Calculations on a Zn atom (bonded to 4 O; to 5 O without the defect; 3.35 Å from the defect) at interstitial H (charge -1; as a hydroxyl; nearest metals Zn at 2.5 Å, Zn at 2.7 Å, In at 2.8 Å, Zn at 2.8 Å and In at 3.1 Å) in amorphous In-Zn oxide (In:Zn = 1:2) with HSE06 on r2SCAN geometries (remark: such values missed their lab check; a learned potential made the glass; it may ionize in a larger cell; metals trap two of the electrons, and in HSE06 such forms are almost never as stable as charge +1; includes a lasting rearrangement of the glass) yield a quadrupole coupling C_Q of ⁶⁷Zn of 25.0 MHz. Calculations on a Zn atom (bonded to 4 O; 3.22 Å from the defect) at an O vacancy with one H 2.6 Å away (charge +1; as H on metal; the missing O was bonded to 1 In and 3 Zn; the metals nearest to the vacant site are Zn at 2.4 Å, Zn at 2.6 Å, Zn at 2.7 Å, In at 2.9 Å and Zn at 3.1 Å) in amorphous In-Zn-O with In:Zn = 1:5 with LAK on r2SCAN geometries (remark: such values missed their lab check; a learned potential made the glass; includes a lasting rearrangement of the glass) yield a quadrupole coupling C_Q of ⁶⁷Zn of -11.8 MHz. Calculations on a Zn atom (neighbours O at 1.97, 1.99 and 2.03 Å; H at 1.59 Å; nearest metal Zn at 2.75 Å; 1.59 Å from the defect) at an O vacancy with one H 3.9 Å away (charge -1; as H on metal; the missing O was bonded to 1 In and 3 Zn; the metals nearest to the vacant site are Zn at 1.5 Å, Zn at 1.7 Å, Zn at 1.8 Å, Zn at 2.6 Å and Zn at 2.9 Å) in amorphous In-Zn-O with In:Zn = 1:3 with HSE06 on r2SCAN geometries (remark: such values missed their lab check; a learned potential made the glass; metals trap two of the electrons, and in HSE06 such forms are almost never as stable as charge +1) yield a quadrupole coupling C_Q of ⁶⁷Zn of -24.2 MHz and a field-gradient asymmetry η of 0.15. With r2SCAN, we obtain for a Zn atom (bonded to 4 O; 3.98 Å from the defect) at an O vacancy holding two H (charge 0; as two H on metals; the missing O was bonded to 4 Zn; nearest metals Zn at 2.0 Å, Zn at 2.1 Å, Zn at 2.4 Å, Zn at 2.8 Å and Zn at 2.9 Å) in amorphous Ga-Zn-O with Ga:Zn = 1:5 (remark: such values missed their lab check; a learned potential made the glass; includes a lasting rearrangement of the glass) a quadrupole coupling C_Q of ⁶⁷Zn of -17.8 MHz and a field-gradient asymmetry η of 0.89. Calculations on a Zn atom (bonded to 3 O; to 4 O without the defect; 2.57 Å from the defect) at an O vacancy (charge +2; the missing O was bonded to 1 Ga and 3 Zn; nearest metals Ga at 2.1 Å, Zn at 2.4 Å, Zn at 2.4 Å, Zn at 2.6 Å and Zn at 3.3 Å) in amorphous Ga-Zn oxide (Ga:Zn = 1:2) with r2SCAN (remark: such values missed their lab check; a learned potential made the glass; includes a lasting rearrangement of the glass) yield a quadrupole coupling C_Q of ⁶⁷Zn of 53.1 MHz and a field-gradient asymmetry η of 0.64. Calculations on a Zn atom (bonded to 3 O; to 4 O without the defect; 2.69 Å from the defect) at an O vacancy (charge 0; the missing O was bonded to 2 Ga and 1 Zn; nearest metals Ga at 1.2 Å, Ga at 1.5 Å, Zn at 2.7 Å, Ga at 3.5 Å and Zn at 3.6 Å) in amorphous Ga-Zn-O with Ga:Zn = 2:1 with LAK on r2SCAN geometries (remark: such values missed their lab check; a learned potential made the glass; includes a lasting rearrangement of the glass) yield a quadrupole coupling C_Q of ⁶⁷Zn of 50.5 MHz. Calculations on a Zn atom (bonded to 4 O; 3.02 Å from the defect) at an O vacancy holding one H (charge -1; as H on metal; the missing O was bonded to 2 Ga and 1 Zn; nearest metals Ga at 1.4 Å, Ga at 2.0 Å, Zn at 2.0 Å, Ga at 3.3 Å and Ga at 3.5 Å) in amorphous Ga-Zn-O with Ga:Zn = 1:1 with LAK on r2SCAN geometries (remark: such values missed their lab check; a learned potential made the glass; metals trap two of the electrons; includes a lasting rearrangement of the glass) yield a quadrupole coupling C_Q of ⁶⁷Zn of -11.0 MHz. Calculations on a Zn atom (bonded to 4 O at 1.87 to 2.06 Å) in amorphous In-Ga-Zn oxide (In:Ga:Zn = 1:3:6) (defect-free, quenched sample 7) with r2SCAN with semicore states (remark: such values missed their lab check; a learned potential made the glass) yield a quadrupole coupling C_Q of ⁶⁷Zn of 27.9 MHz. Calculations on a Zn atom (bonded to 4 O; to 5 O without the defect; 2.17 Å from the defect) at an O vacancy with one H 3.7 Å away (charge +1; as H on metal; the missing O was bonded to 3 In and 2 Zn; the metals nearest to the vacant site are Zn at 2.2 Å, In at 2.2 Å, In at 2.3 Å, In at 2.5 Å and Zn at 2.5 Å) in non-crystalline In–Ga–Zn oxide with [In]:[Ga]:[Zn] = 2:1:3 with LAK on r2SCAN geometries (remark: such values missed their lab check; a learned potential made the glass) yield a quadrupole coupling C_Q of ⁶⁷Zn of 39.1 MHz.